Computed values

| Formula | Space group | System | Theory | Remark | Surface formation energy [J/m²] | lab value |
|---|---|---|---|---|---|---|
| NbGaC2 | P63mc | (10-10) face, d_slab = 5.9 Å | DFT (PBE) | - | 1.56 | - |
| B20 AlPt | - | (001) face, d_slab = 9.8 Å | DFT (r2SCAN) | doubtful: it includes the strain energy of another functional's geometry | 1.55 | - |
| Zn5S3SeTe | Imm2 | (100) face, d_slab = 5.9 Å | LAK | doubtful: it includes the strain energy of another functional's geometry | 0.48 | - |
| GaScN2 | P3m1 | (11-20) face, d_slab = 6.7 Å | PET-OMat-S (machine-learned potential) | - | 1.31 | - |
| rock-salt SrTe | Fm-3m | (110) surface, 7.1 Å film | WC | - | 0.75 | - |
| body-centered cubic tungsten | - | (111) face, d_slab = 16.4 Å | SevenNet-0 (machine-learned potential) | - | 4.42 | W (bcc, Im-3m): mean surface energy 2.8 J/m² |
| K4BePAs | R3m | (11-20) surface, 5.7 Å film | RPBE+D3 | doubtful: it includes the strain energy of another functional's geometry | 0.35 | - |
| Ta2AsP | Imm2 | (010) face, d_slab = 6.8 Å | DFT (PBEsol) | doubtful: it includes the strain energy of another functional's geometry | 2.72 | - |